Calculated properties

Within vdW-DF-cx, Pb$_{3}$Mg$_{2}$S$_{4}$Se(11$\bar{2}$0) surface (R$\bar{3}$m) (d$_{slab}$ = 8.0 Å) (remark: doubtful: the cells may differ in a second way, such as a distortion that only some of them made, so their differences needn't come from the stated change) is found to have an EA of 3.19 eV.

Within DFT-HSE06, the (010) surface of Pb5CdSe6 (C2/m) (19.1 Å film) is found to have an EA of 3.75 eV.

A sheet of Ga2TeSe (P63mc) (3 layers) was studied in HLE16 (remark: doubtful), where its EA equals 6.23 eV.

Within DFT-r2SCAN, a thin film exposing the (11$\bar{2}$0) face of InScS$_{2}$ (~7 Å thick, indexed on the ordered crystal's axes, outermost S replaced by O) is found to have an EA of 3.10 eV.

Mn$_{3}$NaO$_{6}$(010) surface (C2/m) (d$_{slab}$ = 8.4 Å) was studied in DFT-PBEsol, where its EA equals 4.45 eV.

An isolated sheet of In$_{2}$S$_{3}$ (Cm) (3 monolayers) was studied in DFT (LDA) (remark: doubtful), where its EA equals 5.30 eV.

An isolated sheet of In$_{2}$ZnS$_{4}$ (R3m) (2 monolayers) was studied in HSE06+D3(BJ) (remark: doubtful: the k-points may have missed a band edge, or a crossing of bands), where its EA equals 3.42 eV.

Within vdW-DF3-opt2, Os$_{2}$SrO$_{6}$(10$\bar{1}$1) surface (P$\bar{3}$1m) (d$_{slab}$ = 6.8 Å) is found to have an EA of 4.07 eV.

Within HISS, an isolated sheet of NaH$_{3}$O$_{2}$ (Pbca) (1 ML) is found to have an EA of 0.83 eV.

Zn$_{2}$PAt(110) surface (I$\bar{4}$2d) (d$_{slab}$ = 6.3 Å) was studied in DFT-HSE06, where its EA equals 3.54 eV.

Pb substituting for Sn (next to 4 S and 2 Se) in a sheet of HfSn2S3Se3 (10% Pb) was studied in HISS, where its EA equals 5.61 eV.

Measurements on TiO2 (rutile, P42/mnm) find an electron affinity of 4 eV (single crystal, vacuum-reduced n-type, derived using Au work function 4.9 eV, Au Schottky barrier height). Within DFT (LDA), baddeleyite TiO$_{2}$(010) surface (d$_{slab}$ = 9.7 Å) is found to have an EA of 2.47 eV.

Within DFT-PBEsol, InSrN(100) surface (P4/nmm) (d$_{slab}$ = 3.8 Å) is found to have an EA of 2.06 eV.

InSc$_{2}$N$_{3}$(001) surface (Cmcm) (d$_{slab}$ = 9.1 Å) was studied in HSEsol, where its EA equals 2.12 eV.

Within DFT-r2SCAN, the (100) surface of LaBS3 (P21/m) (20.1 Å film) is found to have an EA of 3.91 eV.

Within DFT-HSE06, Ga$_{2}$MgGeO$_{6}$(110) surface (C2/c) (d$_{slab}$ = 12.9 Å) is found to have an EA of 4.37 eV.

Within DFT-r2SCAN, the (001) surface of NaCuF3 (Pnma) (10.7 Å film) is found to have an EA of 5.48 eV.

ZrBaN$_{2}$(100) surface (P4/nmm) (d$_{slab}$ = 4.1 Å) was studied in HLE17, where its EA equals 1.41 eV.

The (001) surface of RbBeI3 (C2/m) (6.0 Å film) was studied in DFT-HSE06, where its EA equals 1.47 eV.

Within DFT-PBEsol, the (11-20) surface of ZnInAsSe (R3m) (16.7 Å film) is found to have an EA of 4.33 eV.

A substitutional Y impurity at the Sc site (Y$_{Sc}$) in a sheet of ScI$_{3}$ (1 out of 8) was studied in AM05, where its EA equals 3.85 eV.

The (11-20) surface of Pb5STe4 (R-3m) (4.5 Å film) was studied in DFT-r2SCAN, where its EA equals 3.37 eV.

An isolated sheet of ReNbS$_{4}$ (P$\bar{1}$) (2 monolayers) was studied in HSEsol (remark: doubtful), where its EA equals 5.85 eV.

an ordered PbS0.25Se0.25Te0.5(010) slab (Cm, no. 8) (8.8 Å thick film) was studied in DFT-HSE06, where its EA equals 3.56 eV.